First-principles data

one F atom replacing one O atom in amorphous In-Ga-Zn oxide (In:Ga:Zn atomic ratio 4:2:3), O site originally coordinated by four In atoms at 2.09, 2.19, 2.24 and 2.28 Å; HISS (remark: a learned potential made the glass; not checked against measurements; one site in one model); ΔE for filling V_O with ½F2 (q = +2 → +1, EF = E_CBM, negative if favorable): -4.82 eV
amorphous mixed oxide of indium, gallium and zinc in the atomic proportions 1:4:1, O atom (bonded to 1 In, 2 Ga and 1 Zn; 2.63 Å from the defect) at an O vacancy (charge 0; the missing O was bonded to 1 In and 2 Ga; nearest metals Ga at 1.6 Å, Ga at 1.7 Å, In at 2.0 Å, Ga at 3.0 Å and Ga at 3.3 Å); LAK on r2SCAN geometries (remark: such values missed their lab check; a learned potential made the glass); ¹⁷O quadrupole coupling constant (C_Q): -2.58 MHz